We ran transition-state theory on optB88-vdW//r²SCAN+rVV10 on (diisopropylamino)silane adsorbed on a full inhibitor layer of butanethiol (bound by BuSH → C4H9S* + ½ H2; 5.7 per nm²), less one molecule per cell, on clean Ru(0001) (1.57 nm² cell, gas at 10 Pa) (remark: not checked against measurements; with estimated vibrations) and found that its log10 of the equilibrium fractional coverage by the intact molecule, ignoring reactions (250 °C) is -7.2. We ran rev-vdW-DF2 on CH2CO/Mo(111) and found that its shortest bond from adsorbate C to surface Mo is 2.16 Å, its shortest bond from adsorbate O to surface Mo is 2.02 Å, its C-H bond length within the adsorbate is 1.10 Å, its C-C bond length within the adsorbate is 1.40 Å and its C-O bond length within the adsorbate is 1.33 Å. We ran r²SCAN-D4//ωB97X-D3(BJ) on the gas-phase dissociation AcOtBu → (CH3)3COC(O)CH2 + H (parent molecule: tert-butyl acetate) (remark: not checked against measurements) and found that its bond dissociation energy at 0 K is 3.95 eV. We ran DFT-HSE06 on a germanium–boron defect pair (Ge_Si–B_Si) in quartz (SiO2) in P3221 (charge 0, spin 1/2, about C1 symmetry, nucleus: Si with 4 O at 1.61 to 1.62 Å, 3.65 Å from the atom with the most spin) (remark: the isotropic part lacks core polarization) and found that its isotropic ²⁹Si hyperfine coupling a is 0.97 MHz and its axial ²⁹Si hyperfine coupling b (A∥ = a + 2b) is -0.31 MHz. When the gas-phase ion-pair formation e⁻ + Mo(CO)5(PMe3) → Mo(CO)4(PMe3)⁻ + CO⁺ + e⁻ is calculated with ωB97M-V//ωB97X-D3(BJ) (remark: not checked against measurements), the thermochemical threshold energy at 0 K is 14.58 eV. We ran PBEsol ΔSCF on r²SCAN+rVV10 geometries on a Cl atom (bonded to Mo) of intact adsorbed MoO2Cl2 on bare Ge(100), with buckled dimers (p(2×2)) (coverage 0.78 per nm²) (remark: not checked against measurements; less sure, as electrons probably drifted into a level that the hole pulls down) and found that its core-level Cl 2p3/2 binding-energy shift (relative to Cl bonded to Mo in gaseous MoO2Cl2) is -3.26 eV. When a Zn atom (bonded to 4 O; 3.74 Å from the defect) at an O vacancy holding one H (charge -1; as H on metal; the missing O was bonded to 2 Ga and 2 Zn; nearest metals Ga at 1.3 Å, Zn at 1.8 Å, Zn at 2.1 Å, Zn at 3.2 Å and Zn at 3.4 Å) in amorphous Ga-Zn oxide (Ga:Zn = 1:1) is calculated with HSE06 on r²SCAN geometries (remark: such values missed their lab check; a learned potential made the glass; metals trap two of the electrons, and in HSE06 such forms are almost never as stable as charge +1), the quadrupole coupling C_Q of ⁶⁷Zn is 16.4 MHz. We ran r²SCAN+rVV10 on the etch step (*Si)3SiF + HCl(g) → (*Si)2SiClF + *SiH (HCl breaking the Si-Si back bond) on fluorine-terminated silicon (111) with one Si-F bond per top-layer atom (1.15 nm² cell) and found that its length of the new Si-Cl bond in the product is 2.05 Å and its length of the new Si-H bond in the product is 1.50 Å.